We ran r2SCAN on r2SCAN+rVV10 geometries on a surface Hf atom (bonded to 4 F and O, and to 2 N of the adsorbate; 0.3 Å above the adsorbate-free surface's top heavy atom) beside intact adsorbed Sn(NMe2)4 on fluorinated (-111) surface of monoclinic HfO<sub>2</sub> with 18.3 F atoms per nm² (surface concentration Γ = 0.76 nm⁻²) (remark: the surface is metastable, as it has a lower form; a bond of the surface opens; less sure, as electrons probably drifted into a level that the hole pulls down) and found that its QTAIM charge of Hf in the presence of the core hole, including the hole's charge is 2.78 e.